Zr3Se2Te4 (space group P-3m1) (-2.25% biaxial strain in the (0001) plane, other dimensions held) was studied in LDA, where its theoretical band gap equals 0.00 eV. Within MS-B86bl, Ag1 Mg3 Y4 (space group P4/mmm) is found to have a theoretical band gap of 0.00 eV.